DFT results

DFT-r2SCAN run on TiNiIrPt (Pmmm, No. 47), (111)-oriented surface, outermost layer TiNiIrPt, subsurface TiNiIrPt finished: moment within spheres of topmost atoms (Ni) = 0.71 μB
DFT-r2SCAN run on palladium (Fm3̄m, No. 225), (110)-oriented surface, outermost layer half a layer of Pd, subsurface Pd finished: moment within spheres of topmost atoms (Pd) = 0.41 μB
DFT-r2SCAN run on weberite-type Gd₃NbO₇ (Cmcm, No. 63), (011)-oriented surface, outermost layer O, subsurface 2 O finished: moment within spheres of topmost atoms (Gd) = 6.83 μB
DFT-r2SCAN run on Ba₆Os₂ON₆ (R3̄, No. 148), (0001)-oriented surface, outermost layer Ba₃OsN₃, subsurface O finished: moment within spheres of topmost atoms (Os) = 0.18 μB
r2SCAN+U run on NaVSi2O6 (C2/c), (100) surface, ending in half a plane of NaV over O finished: moment within spheres of topmost atoms (V) = 1.43 μB
DFT-r2SCAN run on MnFeSi₂ (P2₁, No. 4), (100)-oriented surface, outermost layer FeSi, subsurface Si finished: moment within spheres of topmost atoms (Fe) = 2.42 μB, moment within spheres of topmost atoms (Mn) = 2.43 μB
DFT-r2SCAN run on Co₂Ir₃ (R3̄m, No. 166), (011̄2)-oriented surface, outermost layer Ir, subsurface Co, Ir and Co finished: moment within spheres of topmost atoms (Co) = 2.10 μB
DFT-r2SCAN run on ZnFeIrO₆ (P3̄1c, No. 163), (0001)-oriented surface, outermost layer half a layer of Zn, subsurface 3 O finished: moment within spheres of topmost atoms (Fe) = 2.04 μB, moment within spheres of topmost atoms (Ir) = 0.77 μB